Formula, Space group, Case, Method, Remark, Aluminum-27 nuclear quadrupole coupling eQV_zz/h [MHz], Site spin magnetisation (Voronoi-cell integration) [electrons]
wurtzite AlN, P63mc, "Be-Ge pair (BeAl–GeAl), charge -1, spin 1/2, about Cs symmetry, nucleus: Al with 4 N at 1.89 to 1.91 Å, 2.94 Å from the atom with the most spin, mean of 2 alike, the lower in isotropic coupling's size of 2 such", r2SCAN on HSE06 geometries, this charge is never the stable one, -2.51, 0.000